{"formula": "CH2CHCHCH2O(a) → CH2CHCCH2O(a) + H(a) on the Ru(10-11) facet", "xc": "rev-vdW-DF2", "remark": "this method missed its lab check", "reaction barrier measured from the adsorbed reactant [eV]": 0.15}
{"formula": "loss of a C atom from CHCH(C)O* to the Mo(111) surface, leaving CHCHO* + C*", "xc": "optB88-vdW//rev-vdW-DF2", "remark": "the same calculation in rev-vdW-DF2 missed its lab check", "reaction barrier measured from the adsorbed reactant [eV]": 0.92}